the short-circuited Rh/o-Hf$_{0.5}$Zr$_{0.5}$O$_2$/Rh heterostructure (polar Pca2_1 phase, all layers (111)-oriented) (6 cation planes thick, ordered alloy, fcc Rh strained to fit the film, abrupt single-domain model, polarization counted from cubic fluorite, with 1/2 H added for each outermost cation at its top interface, polarized away from the top interface, at the interface that the polarization points away from) was studied in r2SCAN+rVV10 (remark: not checked against measurements), where its H(film)–Rh(electrode) contacts per unit interface area equals 11.0 per nm², its shortest distance from a film hydrogen atom to an electrode rhodium atom equals 1.64 angstrom, its average H(film)–Rh(electrode) contact distance equals 1.79 angstrom, its O(film)–Rh(electrode) contacts per unit interface area equals 6.6 per nm², its shortest distance from a film oxygen atom to an electrode rhodium atom equals 1.99 angstrom and its average O(film)–Rh(electrode) contact distance equals 2.09 angstrom.